Computed values

formula & space group & case & functional & remark & result & lab value \\
\hline
Li3Mg2 & C2/m & (010) surface, 9.6 Å film & DFT-PBE & - & average nearest-neighbor distance 2.892 Å; slab thickness between the outermost nuclei 7.259 Å; min. internuclear distance 2.881 Å & - \\
rhombohedral WSSe & R3m & nanosheet, 2 layers thick & SCAN & doubtful & ionization potential (IP) 5.9 eV & - \\
tetragonal ReMoO$_{6}$ & P4mm & vanadium substituting for Mo, 1 out of 4 & DFT-PBE & - & DOS within ~0.4 eV of E$_{F}$ 0.171 states/eV per atom & - \\
orthorhombic zirconium monogermanide & Pnma & - & DFT (LDA) & doubtful & DOS within ~0.2 eV of E$_{F}$ 0.207 states/eV per atom & - \\
rutile titanium dioxide & P4$_{2}$/mnm & (100) facet, 11.5-Å-thick slab & hybrid DFT (HSE06) & - & electron affinity χ 5.1 eV & TiO2 (rutile, P42/mnm): electron affinity = 4 eV (single crystal, vacuum-reduced n-type, derived using Au work function 4.9 eV, Au Schottky barrier height) \\
A15 triniobium aluminide & Pm$\bar{3}$n & v$_{Nb}^{0}$, 32-atom cell, Al-rich growth conditions & SCAN & doubtful: it includes the strain energy of another functional's geometry & formation energy E$_{f}$ 2.1 eV & - \\
monoclinic cesium hydrogen sulfate & - & Rb$_{Cs}$, 1 out of 4 & DFT (r2SCAN) & - & calculated widest band gap in the vicinity of the Fermi level 6.380 eV; calculated gap between the highest occupied and lowest unoccupied levels 6.380 eV & - \\
monoclinic Ti$_{4}$C$_{3}$ & C2/m & (10$\bar{1}$0) biaxial strain, ε$_{∥}$ = +3% & DFT-PBEsol & - & a-axis length 5.827 Å; lattice parameter b 3.623 Å; lattice parameter c 8.509 Å & - \\
TiCrC2 & R-3m & (11-20) surface, 7.3 Å film & DFT-PBEsol & doubtful & surface energy σ 3.1 J m-2 & - \\
orthorhombic Hf$_{2}$CN & Pmmn & (010) facet, 9.2-Å-thick slab & DFT-PBE & - & DOS within ~0.2 eV of E$_{F}$ 0.147 states/eV per atom & - \\
SnSi3C4 & Amm2 & - & DFT-PBE & - & volume per atom 12 Å³ per atom & - \\
spinel magnesium orthosilicate & - & v$_{O}^{0}$, cell size N$_{atoms}$ = 56 & DFT-PBE & - & calculated widest band gap in the vicinity of the Fermi level 3.016 eV; calculated gap between the highest occupied and lowest unoccupied levels 3.016 eV & undoped Mg2SiO4 (forsterite, Pnma): band gap = 8.7 eV (300 K, normal-incidence specular reflectance) \\
CdZnTe2 & P3m1 & (11-20) surface, 6.7 Å film & DFT-PBE & - & average nearest-neighbor distance 2.680 Å; slab thickness between the outermost nuclei 5.028 Å; min. internuclear distance 2.607 Å & - \\
strontium fluoride & - & film, in (111) orientation,, roughly 10 Å in thickness, outermost F sites occupied by Cl & DFT-PBE & - & ionization potential (IP) 8.6 eV & - \\
tetragonal divanadium nitride & I4$_{1}$/amd & (110) facet, 7.0-Å-thick slab & DFT-PBEsol & - & workfunction 3.6 eV & - \\
tetragonal SrLaCuO$_{4}$ & I4mm & - & DFT-PBEsol & - & DOS within ~0.4 eV of E$_{F}$ 0.251 states/eV per atom & - \\
HfNbCN & R3m & neutral Hf-on-Nb antisite, 28-atom cell & AM05 & - & DOS within ~0.4 eV of E$_{F}$ 0.288 states/eV per atom & - \\
trigonal VMoN$_{2}$ & P$\bar{3}$m1 & neutral vanadium on the Mo site, cell size N$_{atoms}$ = 36 & DFT-PBEsol & - & DOS within ~0.4 eV of E$_{F}$ 0.460 states/eV per atom & - \\
rhombohedral SnBiSbTe$_{4}$ & R3m & - & DFT (LDA) & - & calculated bandgap energy 0.2 eV & - \\
PtCu3 & Pm-3m & (111) surface, 8.6 Å film & DFT-PBE & - & surface energy σ 1.4 J m-2 & - \\
Zr3Ta2C5 & R-3m & N substituting for C (site 3 of 3), 20% N & DFT-PBE & - & DOS within ~0.4 eV of E$_{F}$ 0.274 states/eV per atom & - \\
trigonal MoNbAs$_{2}$ & P$\bar{3}$m1 & (10$\bar{1}$0) facet, 8.6-Å-thick slab & r²SCAN+SOC & - & DOS within ~0.2 eV of E$_{F}$ 0.712 states/eV per atom & - \\
Ga2TeSe & - & neutral Te vacancy (site 3 of 3) in a sheet, 36-atom cell & revPBE & doubtful & electron affinity χ 3.8 eV & - \\
rhombohedral CdInAlO$_{4}$ & R3m & - & DFT-PBE & doubtful & mean electronic dielectric constant ε$_{∞}$ 4.649; n$_{avg}$ (long-wavelength limit, mean over directions) 2.156 & - \\
orthorhombic HfZrTiN$_{3}$ & Imm2 & v$_{N}^{0}$ (site 1 of 3), 30-site supercell, all Δμ = 0 relative to the elemental phases & DFT-PBEsol & - & formation energy E$_{f}$ 3.1 eV & - \\
NiAs-type PtSb & - & H$_{i}^{0}$, cell size N$_{atoms}$ = 32 & DFT-PBE & - & largest atomic shift in the host crystal 0.215 Å & - \\
chalcopyrite silver gallium sulfide & I$\bar{4}$2d & (110) facet, 4.0-Å-thick slab & DFT-PBEsol & - & electron affinity χ 3.9 eV & - \\
layered hexagonal AlN & P63/mmc & In substituting for Al, 1 in 16 & PET-OMat-S+D3(BJ) (machine-learned potential) & - & substitution energy 4.4 eV & - \\
vacancy-ordered double perovskite rubidium hexabromostannate & Fm$\bar{3}$m & In$_{Sn}$, 1 out of 4 & DFT-PBE & - & calculated widest band gap in the vicinity of the Fermi level 1.376 eV; calculated gap between the highest occupied and lowest unoccupied levels 0.000 eV & - \\
orthorhombic CoNiCu & Imm2 & (010) facet, 9.0-Å-thick slab & EAM (force field) & - & surface energy σ 1.8 J m-2 & - \\
trigonal Zn$_{6}$S$_{5}$Se & P3m1 & Cd$_{Zn}$ (site 2 of 6), 1 out of 18 & DFT (LDA) & doubtful: it includes the strain energy of another functional's geometry & substitution energy 0.5 eV & - \\
NaZrAl4 & Pm & Hg substituting for Al (site 1 of 4), 1 in 16 & DFT (LDA) & - & DOS within ~0.4 eV of E$_{F}$ 0.470 states/eV per atom & - \\